DFT results

At the r2SCAN level, Zn at the Y position (ZnY) in cubic Y2O3 (Ia-3) (Wyckoff position 24d, coordinated by 6 O at an average distance of 2.28 Å) (remark: this charge state isn't settled) shows a d_min(Zn–O), q = +3 of 1.96 Å and a Zn off-site displacement, q = +3 of 0.64 Å.

According to transition-state theory on optB88-vdW//r²SCAN+rVV10, the reaction SiMe3Cl → C3H8ClSi* + H* (by C-H scission, with the H going to the surface's N; SiMe3Cl = chlorotrimethylsilane) on bare TiN(100) (1.16 nm² cell, gas at 10 Pa) (remark: r2SCAN+rVV10 missed its lab check on sticking probabilities; its electronic state is in doubt; the product can fall back, so it assumes a further step that takes 1 s; with estimated vibrations) has a common logarithm of the net per-site reaction rate in s⁻¹ at 150 °C, competition from other reactions ignored of -14.3, a common logarithm of the net per-site reaction rate in s⁻¹ at 250 °C, competition from other reactions ignored of -14.0, a common logarithm of the net per-site reaction rate in s⁻¹ at 350 °C, competition from other reactions ignored of -13.7 and a common logarithm of the net per-site reaction rate in s⁻¹ at 450 °C, competition from other reactions ignored of -13.5.